{"compound": "an extra O atom in amorphous TaC", "system": "in one cell, at the highest saddle of the easiest endless path, with nearby atoms Ta 1.95, Ta 1.96, Ta 1.99 Å away, without zero-point energy", "method": "PBEsol on rescaled r2SCAN geometries", "remark": "not checked against measurements; the glass itself settled at a site, which makes this unsure; a most stable site has a host atom moved to another place, and a lower one may have been missed; for H in metallic glasses such barriers are mostly above the measured ones; a learned potential made the glass", "diffusion activation energy ED [eV]": 3.35}
{"compound": "excess nitrogen atom in a-Ti42Si8N50", "system": "in one cell, at the highest saddle of the easiest endless path, with nearby atoms Ti 1.89, Ti 1.99, Si 2.21 Å away, without zero-point energy", "method": "r2SCAN meta-GGA", "remark": "not checked against measurements; the glass itself settled at a site, which makes this unsure; exchange with the host's own atoms wasn't searched, and may be easier; for H in metallic glasses such barriers are mostly above the measured ones; a learned potential made the glass", "diffusion activation energy ED [eV]": 3.58}